First-principles data

TPSS predicts that BaCaCu4O4 [I-4m2] (remark: doubtful: it includes the strain energy of another functional's geometry) has a ΔH_mix relative to CaCu2O2 (I41/amd) and BaCu2O2 (I41/amd) of 25.80 meV/atom.